First-principles data

According to DFT-r2SCAN, Ag2Zr(PO4)2 in No. 147 has a bandgap pressure coefficient α_P of 24.0 meV/GPa, a computed band gap volume deformation potential of -1.64 eV, a computed dE_g^dir/d ln V of -1.93 eV and an incompressibility K of 68.3 GPa.

At the r2SCAN shifted to the HSE06 gap with spin–orbit coupling level, BiSnSbO6 in No. 149 shows a static refractive index n(0) of 2.14, an ε_∞ of 4.60, a refractive index at 589 nm of 2.23, a Δn (long-wavelength limit) of 0.014, an optical birefringence at 589 nm of 0.005 and an Abbe number of 17.